Computed values

norbergite-type Fe₃BO₆, (211) surface plane / r2SCAN+U / adsorption energy of H on an anion: -1.44 eV
RbFeTi₃O₈ (Cm, no. 8), (20-1) surface plane / r2SCAN+U / adsorption energy of H on an anion: -0.11 eV
pyrochlore Y₂Mn₂O₇, (211) surface plane / DFT-r2SCAN / adsorption energy of H on an anion: -2.45 eV
YRuO3 (Pnma), (121) surface / DFT-r2SCAN / adsorption energy of H on an anion: -0.70 eV
ScMoO₃ (R-3, no. 148), (01-12) surface plane / r2SCAN+U / adsorption energy of H on an anion: 0.05 eV
ZrVO4 (P2/c), (010) surface / r2SCAN+U / adsorption energy of H on an anion: -0.83 eV
BaV4O9 (P2/c), (100) surface / r2SCAN+U / adsorption energy of H on an anion: -0.58 eV
BaNd₂CoO₅ (Immm, no. 71), (013) surface plane / r2SCAN+U / adsorption energy of H on an anion: 0.09 eV
K₃MnV₂O₈ (C2/m, no. 12), (001) surface plane, on: anion / r2SCAN+U / adsorption energy of H on an anion: -0.92 eV
orthorhombic YVO₃, (121) surface plane / r2SCAN+U / adsorption energy of H on an anion: -0.21 eV
mullite-type Bi₂Ga₄O₉, (001) surface plane, on: anion / DFT-r2SCAN / adsorption energy of H on an anion: 0.00 eV
Li₃Cr₃TiO₈ (R-3m, no. 166), (0001) surface plane / r2SCAN+U / adsorption energy of H on an anion: 0.93 eV